Calculated properties

Within r2SCAN ΔSCF on r2SCAN+rVV10 geometries, a surface Cu atom (bonded to 9 Cu, and to Sn of the adsorbate; level with the adsorbate-free surface's top heavy atom; one of 2 alike) beside intact adsorbed Sn(NMe2)4 on clean (111) surface of copper (adsorption density 0.67 nm⁻²) (remark: its lab check passed, but had no case like this; partly dissociated, with a bond stretched by over 18%; at best metastable, as a reacted form is lower) is found to have a core-level Cu 2p3/2 binding energy (from the Fermi level, calibrated to one measured line) of 932.78 eV, a core-level Cu 2p3/2 binding-energy shift (relative to the substrate's own line) of -0.02 eV, an initial-state part of the Cu 2p3/2 shift (relative to the substrate's own line) of -0.10 eV and a final-state (screening) part of the Cu 2p3/2 shift (relative to the substrate's own line) of 0.08 eV.